DFT results

When the aqueous cleavage of the Ge-H bond of GeH(GeH3)2-H (a cluster model of germanium) by water (helped by NH3) (3 further explicit waters, etchant at 1 mol/L, direct path with no adduct) is calculated with LC-ωPBE-D3(BJ)/SMD//B3LYP-D4 (remark: this method missed its lab check), the complexation free energy at 25 °C (reactant complex minus separated reactants) is 23.6 kJ/mol, the free energy barrier measured from the isolated reactants at 25 °C for forming Ge–O and breaking Ge–H with H transfer is 147.0 kJ/mol and the G(product complex) − G(separated reactants) at 25 °C is 26.1 kJ/mol.
When Si–O bond cleavage in Si(OSiH3)F2-OSiH3 (a cluster model of SiO2) by HF together with H3O⁺ in aqueous solution (3 more waters included explicitly, 1 mol dm⁻³ etchant with its components already associated, proceeds associatively) is calculated with ωB97M-V/SMD//B3LYP-D4 (remark: this method missed its lab check), the complexation free energy at 25 °C (reactant complex minus separated reactants) is 36.3 kJ/mol, the Gibbs free energy of the first transition state (Si-F bond formation and H transfer) relative to the separated reactants at 25 °C is 47.5 kJ/mol, the free energy of intermediate 1 (adduct) at 25 °C with respect to the separated reactants is 40.4 kJ/mol, the Gibbs free energy of the second transition state (H transfer) relative to the separated reactants at 25 °C is 43.0 kJ/mol, the ΔG of the second intermediate vs. separated reactants (adduct, 25 °C) is 41.4 kJ/mol and the free energy of the third transition state (Si-O bond breaking) with respect to the isolated reactants at 25 °C is 43.8 kJ/mol.
We ran ωB97M-V/C-PCM//B3LYP-D4 on the aqueous cleavage of the Si-O bond of Si(C2H5)(OH)2-OSiH3 (a cluster model of a low-k film or a silane's monolayer) by HF (3 additional explicit water molecules, 1 M etchant, associative mechanism) (remark: this method missed its lab check) and found that its complexation free energy at 25 °C (reactant complex minus separated reactants) is 23.1 kJ/mol, its free energy of intermediate 1 (adduct) at 25 °C with respect to the separated reactants is 75.8 kJ/mol, its ΔG of the second intermediate vs. separated reactants (adduct, 25 °C) is 45.5 kJ/mol and its G(product complex) − G(separated reactants) at 25 °C is 11.4 kJ/mol.
When the cleavage of the Si–Si bond in the Si cluster model Si(SiH3)2(OH)-SiH3 by aqueous F⁻ (3 additional explicit water molecules, 1 M etchant, associative mechanism) is calculated with DLPNO-CCSD(T)/CBS//B3LYP-D4 plus ωB97M-V/SMD solvation (remark: this method missed its lab check), the complexation free energy at 25 °C (reactant complex minus separated reactants) is 21.2 kJ/mol, the G(TS1) − G(separated reactants) for Si–F formation at 25 °C is 53.7 kJ/mol, the Gibbs free energy of the intermediate (adduct) relative to the separated reactants at 25 °C is 49.0 kJ/mol, the free energy of the second transition state (Si–Si bond breaking with hydrogen transfer) with respect to the isolated reactants at 25 °C is 74.4 kJ/mol and the G(product complex) − G(separated reactants) at 25 °C is -47.9 kJ/mol.
When Zr-O bond breaking by aqueous HF/H3O⁺ etchant in the Zr(OH)3-OSi(OH)3 cluster model of Zr silicate (microsolvated by 3 additional H2O, c(preassociated etchant) = 1 mol/L, entering ligand first adds to the metal center) is calculated with ωB97M-V/SMD//B3LYP-D4 (remark: this method missed its lab check; includes the metal's uptake of water; the metal may hold too few waters; forms with a further bridge, which can be much lower, were left out), the complexation free energy at 25 °C (reactant complex minus separated reactants) is -82.0 kJ/mol, the G(TS1) − G(separated reactants) for Zr–F formation at 25 °C is -51.2 kJ/mol, the Gibbs free energy at 25 °C of intermediate Int1 (after the metal binds a new ligand other than water, before bond cleavage) referenced to the infinitely separated reactants is -124.3 kJ/mol, the free energy of the second transition state (2 hydrogen transfers) with respect to the isolated reactants at 25 °C is -78.2 kJ/mol, the ΔG of the second intermediate vs. separated reactants (bond intact, new ligand other than H2O on the metal, 25 °C) is -86.8 kJ/mol and the free energy of the third transition state (Zr-O bond breaking) with respect to the isolated reactants at 25 °C is -58.1 kJ/mol.
When the aqueous cleavage of the Si-Cl bond of SiH3-Cl by HF2⁻ (3 further explicit waters, etchant at 1 mol/L, associative path) is calculated with DLPNO-CCSD(T)/CBS//B3LYP-D4 plus ωB97M-V/SMD solvation (remark: this method missed its lab check), the complexation free energy at 25 °C (reactant complex minus separated reactants) is 10.0 kJ/mol, the Gibbs free energy of the intermediate (adduct) relative to the separated reactants at 25 °C is -19.1 kJ/mol and the G(product complex) − G(separated reactants) at 25 °C is -29.6 kJ/mol.
When the aqueous cleavage of the Ti-N bond of Ti(OH)3-NHTi(OH)3 (a cluster model of the oxidised surface of a nitride of Ti) by HCl (3 further explicit waters, etchant at 1 mol/L, its parts already together, a path on which the metal first binds the new group) is calculated with ωB97M-V/C-PCM//B3LYP-D4 (remark: this method missed its lab check; includes the metal's uptake of water; the metal may hold too few waters; forms with a further bridge, which can be much lower, were left out), the complexation free energy at 25 °C (reactant complex minus separated reactants) is -39.4 kJ/mol, the G(intermediate) − G(separated reactants) at 25 °C (bond intact, new non-aqua ligand on the metal) is -49.6 kJ/mol, the G(TS2) − G(separated reactants) for the Ti–N bond-breaking step at 25 °C is -54.2 kJ/mol and the G(product complex) − G(separated reactants) at 25 °C is -115.5 kJ/mol.
When neutral aqueous hydrolysis of Ge(OH)3–SiH3 (a cluster mimicking SiGe) at the Ge–Si bond (associative reaction in pure water with 3 more waters included explicitly) is calculated with PBE0-D3(BJ)/SMD//B3LYP-D4 (remark: this method missed its lab check), the complexation free energy at 25 °C (reactant complex minus separated reactants) is 9.0 kJ/mol, the free energy of intermediate 1 (adduct) at 25 °C with respect to the separated reactants is 80.0 kJ/mol, the G(TS2) − G(separated reactants) for the Ge–Si bond-breaking step at 25 °C is 162.8 kJ/mol, the ΔG(IM2) relative to isolated reactants (bond cleaved, new group on central atom, T = 25 °C) is 156.0 kJ/mol and the G(product complex) − G(separated reactants) at 25 °C is 5.2 kJ/mol.
We ran LC-ωPBE-D3(BJ)/SMD//B3LYP-D4 on the aqueous cleavage of the Si-O bond of SiF2-O in the ring SiF2O(SiH2O)4 (a cluster model of SiO2) by F⁻ (3 further explicit waters, etchant at 1 mol/L, associative path) (remark: this method missed its lab check) and found that its complexation free energy at 25 °C (reactant complex minus separated reactants) is 30.5 kJ/mol, its free energy of intermediate 1 (adduct) at 25 °C with respect to the separated reactants is -6.4 kJ/mol, its ΔG of TS2 vs. separated reactants (Si–O formation, 25 °C) is 12.4 kJ/mol, its ΔG of the second intermediate vs. separated reactants (adduct, 25 °C) is 1.7 kJ/mol, its Gibbs energy ΔG of transition state 3 (involving 3 hydrogen transfers) at 25 °C referenced to the reactants at infinite separation is 35.6 kJ/mol and its relative Gibbs energy of intermediate 3 (adduct, 25 °C, separated reactants = 0) is 29.1 kJ/mol.
We ran ωB97M-V/C-PCM//B3LYP-D4 on the aqueous cleavage of the Hf-O bond of Hf(OH)3-OTi(OH)3 (a cluster model of doped or mixed HfO2) by F⁻ (extra explicit waters: 3, etchant: 1 M, path: new group binds to the metal first) (remark: this method missed its lab check; includes the metal's uptake of water; the metal may hold too few waters; forms with a further bridge, which can be much lower, were left out) and found that its complexation free energy at 25 °C (reactant complex minus separated reactants) is -92.9 kJ/mol, its G(TS1) − G(separated reactants) for Hf–F formation at 25 °C is -31.4 kJ/mol, its Gibbs free energy at 25 °C of intermediate Int1 (after the metal binds a new ligand other than water, before bond cleavage) referenced to the infinitely separated reactants is -123.6 kJ/mol, its Gibbs free energy of the second transition state (H transfer) relative to the separated reactants at 25 °C is -59.6 kJ/mol, its ΔG of the second intermediate vs. separated reactants (bond intact, new ligand other than H2O on the metal, 25 °C) is -92.3 kJ/mol and its free energy of the third transition state (Hf-O bond breaking) with respect to the isolated reactants at 25 °C is -49.5 kJ/mol.
When aqueous In-N scission with HF as the etching species (In(OH)F(H2O)-NHIn(OH)2(H2O) cluster for InN) (extra explicit waters: 3, etchant: 1 M, path: new group binds to the metal first) is calculated with r2SCAN-D4/SMD//B3LYP-D4 (remark: this method missed its lab check; includes the metal's uptake of water; the metal may hold too few waters; forms with a further bridge, which can be much lower, were left out), the complexation free energy at 25 °C (reactant complex minus separated reactants) is -66.9 kJ/mol, the Gibbs energy at 25 °C of transition state 1 (In–F formation with In–O scission) with respect to the infinitely separated reactants is -31.0 kJ/mol, the G(intermediate) − G(separated reactants) at 25 °C (bond intact, new non-aqua ligand on the metal) is -73.5 kJ/mol, the free-energy change from the separated reactants to the second transition state (In–N bond scission accompanied by hydrogen transfer) at 25 °C is -21.2 kJ/mol and the G(product complex) − G(separated reactants) at 25 °C is -78.2 kJ/mol.
When the aqueous-phase Ge–Ge cleavage reaction of Ge(GeH3)(OH)2-GeH3 (a cluster model for Ge) with F⁻ (with 3 extra water molecules treated explicitly, 1 mol L⁻¹ etchant, direct pathway involving no adduct) is calculated with ωB97M-V/C-PCM//B3LYP-D4 (remark: this method missed its lab check), the complexation free energy at 25 °C (reactant complex minus separated reactants) is 25.2 kJ/mol, the free energy of TS1 (forming Ge-F, breaking Ge-Ge) relative to isolated reactants at 25 °C is 87.7 kJ/mol, the Gibbs energy with respect to the infinitely separated reactants of the intermediate with the bond cleaved and a new group attached to the centre at 25 °C is 84.1 kJ/mol, the Gibbs free energy of the second transition state (H transfer) relative to the separated reactants at 25 °C is 99.1 kJ/mol and the G(product complex) − G(separated reactants) at 25 °C is 35.7 kJ/mol.